DFT results

formula & symmetry & system & method & softest optical mode frequency at q = 0 (negative if unstable) [1/cm] & directionally averaged lattice thermal conductivity κL at 300 K [W m⁻¹ K⁻¹] & basal-plane (⊥ c) lattice thermal conductivity at T = 300 K [W m⁻¹ K⁻¹] & c-axis κ_lat at 300 K [W m⁻¹ K⁻¹] & average κL at 300 K (isotopically pure) [W m⁻¹ K⁻¹] \\
\hline
MgScNO & P4/mmm & at 10 GPa & PET-OMAD-S (machine-learned potential) & 261.7 & 36.36 & 37.85 & 33.38 & 38.25 \\